According to PET-OMat-S (machine-learned potential), LuNi4Ga [F-43m, No. 216] has a lowest zone-centre optic mode frequency (negative when imaginary) of 84.43 cm⁻¹. At the optB86b-vdW level, CrNi5 [Cmmm, No. 65] (remark: doubtful: it includes the strain energy of another functional's geometry) shows a ΔEf of 0.0 eV per atom.